Simulation summary

[r2SCAN on HSE06 geometries] hexagonal GaN, complex formed by phosphorus at the nitrogen position and cadmium at the gallium position, charge 0, spin 1/2, about Cs symmetry, nucleus: P with 3 Ga at 2.22 to 2.23 Å and 1 Cd at 2.42 Å, part of the defect and with the most spin: net spin within the atom's Voronoi cell = 0.453 electrons
[DD-PBE0 on HSE06 geometries] polar orthorhombic HfO2 [Pca2_1], complex formed by the oxygen self-interstitial and zirconium at the hafnium position, charge -1, spin 1/2, about C1 symmetry, nucleus: Hf with 8 O at 2.06 to 2.48 Å, 2.1 Å from the atom with the most spin (remark: this charge is never the stable one; the electron may be partly the host's own): net spin within the atom's Voronoi cell = -0.012 electrons
[HSE06] hafnon (HfSiO4), complex formed by a hydrogen interstitial and lanthanum at the hafnium position, charge -1, spin 1/2, about C1 symmetry, nucleus: Hf with 8 O at 2.10 to 2.40 Å, 4.07 Å from the atom with the most spin (remark: this charge is never the stable one): net spin within the atom's Voronoi cell = 0.010 electrons, s-orbital spin population in the atom's PAW sphere = 0.001 electrons, p-projected spin magnetization within the atom's PAW sphere = 0.001 electrons, d contribution to the site's PAW-sphere spin magnetisation = 0.010 electrons
[DD-PBE0 on HSE06 geometries] 3C-SiC [F-43m], Ag on Si's site, 3C polytype, charge +1, spin 1, about C3v symmetry, nucleus: Ag with 4 C at 2.13 to 2.14 Å, part of the defect, 2.13 Å from the atom with the most spin: net spin within the atom's Voronoi cell = 0.283 electrons
[r2SCAN on HSE06 geometries] zinc-blende SiGe [F-43m], Ag on Si's site, an ordered alloy, charge -1, spin 1, about C3v symmetry, nucleus: Ge with 4 Si at 2.39 to 2.40 Å, 6.12 Å from the atom with the most spin, mean of 3 alike (remark: the ground state is unsure): net spin within the atom's Voronoi cell = 0.021 electrons
[PBEsol on HSE06 geometries] diamond cubic Si, complex formed by a lithium interstitial and platinum on a lattice site, charge 0, spin 1/2, about C1 symmetry, nucleus: Si with 3 Si at 2.35 to 2.38 Å, 1 Pt at 2.36 Å and 1 Li at 2.67 Å, 2.36 Å from the atom with the most spin (remark: the ground state is unsure): net spin within the atom's Voronoi cell = 0.132 electrons
[r2SCAN on HSE06 geometries] alpha-Al2O3 [R-3c], Co on Al's site, charge -2, spin 1, about C3 symmetry, nucleus: Co with 6 O at 2.04 to 2.18 Å, part of the defect and with the most spin: net spin within the atom's Voronoi cell = 1.861 electrons
[HSE06] cubic Y2O3 [Ia-3], complex formed by a missing oxygen atom and nitrogen at the oxygen position, charge +2, spin 1/2, about C1 symmetry, nucleus: Y with 5 O at 2.22 to 2.34 Å and 1 N at 2.39 Å, 2.39 Å from the atom with the most spin: net spin within the atom's Voronoi cell = -0.002 electrons, s-orbital spin population in the atom's PAW sphere = -0.001 electrons, p-projected spin magnetization within the atom's PAW sphere = -0.001 electrons, d contribution to the site's PAW-sphere spin magnetisation = -0.002 electrons, N_f↑ − N_f↓ in the atom's PAW sphere = 0.002 electrons
[r2SCAN on HSE06 geometries] C [Fd-3m], In on C's site, charge +1, spin 1, about C3v symmetry, nucleus: C with 4 C at 1.48 to 1.56 Å, 1.48 Å from the atom with the most spin, mean of 3 alike: net spin within the atom's Voronoi cell = 0.003 electrons
[PBEsol on HSE06 geometries] monoclinic ZrO2 [P2_1/c], complex formed by a missing oxygen atom and chlorine at the oxygen position, charge 0, spin 1/2, on the O site with 3 Zr at a mean 2.09 Å and the O site with 3 Zr at a mean 2.09 Å, about C1 symmetry, nucleus: Zr with 7 O at 2.07 to 2.27 Å, 3.09 Å from the atom with the most spin: net spin within the atom's Voronoi cell = 0.166 electrons
[r2SCAN on HSE06 geometries] bixbyite In2O3, complex formed by zinc at the indium position and zinc at the indium position, charge -1, spin 1/2, on the In site with 6 O at a mean 2.18 Å and the In site with 6 O at a mean 2.19 Å, about C1 symmetry, nucleus: Zn with 6 O at 2.07 to 2.25 Å, part of the defect, 2.07 Å from the atom with the most spin (remark: this charge is never the stable one): net spin within the atom's Voronoi cell = 0.025 electrons
[r2SCAN on HSE06 geometries] monoclinic Ga2O3, complex formed by zinc at the gallium position and fluorine at the oxygen position, charge +1, spin 1/2, on the Ga site with 4 O at a mean 1.84 Å and the O site with 3 Ga at a mean 1.91 Å, about C1 symmetry, nucleus: Zn with 3 O at 1.86 to 1.96 Å and 1 F at 2.02 Å, part of the defect, 1.96 Å from the atom with the most spin: net spin within the atom's Voronoi cell = 0.007 electrons
[r2SCAN on HSE06 geometries] hexagonal La2O3 [P-3m1], chromium at the lanthanum position, charge -2, spin 5/2, about C1 symmetry, nucleus: La with 8 O at 2.35 to 2.92 Å, 5.52 Å from the atom with the most spin (remark: this charge is never the stable one; the ground state is unsure): net spin within the atom's Voronoi cell = 0.005 electrons
[r2SCAN on HSE06 geometries] ordered Hf0.5Zr0.5O2 [Pc], platinum at the hafnium position, polar orthorhombic phase, Hf and Zr in alternate (001) planes, charge -1, spin 1/2, about C1 symmetry, nucleus: Pt with 5 O at 2.02 to 2.20 Å, part of the defect and with the most spin: net spin within the atom's Voronoi cell = 0.642 electrons
[DD-PBE0 on HSE06 geometries] diamond-cubic Ge [Fd-3m], vacancy of Ge next to interstitial H, at the measured lattice, charge 0, spin 1/2, about Cs symmetry, nucleus: Ge with 4 Ge at 2.44 to 2.49 Å, 5.89 Å from the atom with the most spin, mean of 2 alike (remark: probably depends on the cell's size; sensitive to the k-mesh): net spin within the atom's Voronoi cell = 0.033 electrons
[PBEsol on HSE06 geometries] rutile TiO2, complex formed by a missing oxygen atom and magnesium at the titanium position, charge -1, spin 1/2, about C1 symmetry, nucleus: Ti with 6 O at 1.97 to 2.05 Å, with the most spin: net spin within the atom's Voronoi cell = 0.385 electrons
[r2SCAN on HSE06 geometries] zircon (ZrSiO4), phosphorus at the silicon position, charge 0, spin 1/2, about Cs symmetry, nucleus: P with 4 O at 1.52 to 1.55 Å, part of the defect, 3.69 Å from the atom with the most spin (remark: this charge is never the stable one): net spin within the atom's Voronoi cell = 0.012 electrons
[r2SCAN on HSE06 geometries] c-BN, complex formed by a missing boron atom and carbon at the boron position, charge -1, spin 1/2, about Cs symmetry, nucleus: C with 4 N at 1.40 to 1.55 Å, part of the defect, 4.05 Å from the atom with the most spin: net spin within the atom's Voronoi cell = 0.001 electrons
[HSE06] β-Si3N4 [P6_3/m], lead at the silicon position, charge -1, spin 1/2, about Cs symmetry, nucleus: Si with 4 N at 1.66 to 1.76 Å, 3.22 Å from the atom with the most spin, mean of 2 alike (remark: this charge is never the stable one): net spin within the atom's Voronoi cell = 0.006 electrons, p-projected spin magnetization within the atom's PAW sphere = 0.002 electrons, d contribution to the site's PAW-sphere spin magnetisation = 0.002 electrons
[PBEsol on HSE06 geometries] wurtzite ZnO, complex formed by a lithium interstitial and silver at the zinc position, charge +1, spin 1/2, about Cs symmetry, nucleus: Ag with 4 O at 2.03 to 2.38 Å and 1 Li at 2.60 Å, part of the defect and with the most spin: net spin within the atom's Voronoi cell = 0.275 electrons
[r2SCAN on HSE06 geometries] rutile GeO2 [P4_2/mnm], ruthenium at the germanium position, charge 0, spin 1, about D2h symmetry, nucleus: Ru with 6 O at 1.95 Å, part of the defect and with the most spin: net spin within the atom's Voronoi cell = 1.429 electrons
[r2SCAN on HSE06 geometries] w-AlN, complex formed by oxygen at the nitrogen position and germanium at the aluminum position, charge +1, spin 1/2, about Cs symmetry, nucleus: Al with 4 N at 1.87 to 1.90 Å, 3.09 Å from the atom with the most spin, mean of 2 alike (remark: this charge is never the stable one): net spin within the atom's Voronoi cell = 0.011 electrons
[DD-PBE0 on HSE06 geometries] rutile SnO2 [P42/mnm], N on O's site next to N on O's site, charge +1, spin 1/2, about C1 symmetry, nucleus: Sn with 5 O at 2.03 to 2.08 Å and 1 N at 2.13 Å, 2.13 Å from the atom with the most spin (remark: this charge is never the stable one): net spin within the atom's Voronoi cell = -0.005 electrons
[r2SCAN on HSE06 geometries] sinoite (Si2N2O), complex formed by a nitrogen antisite on the oxygen site and carbon at the nitrogen position, charge +1, spin 1/2, about C1 symmetry, nucleus: Si with 1 O at 1.61 Å, 2 N at 1.72 to 1.73 Å and 1 C at 1.89 Å, 2.93 Å from the atom with the most spin: net spin within the atom's Voronoi cell = 0.031 electrons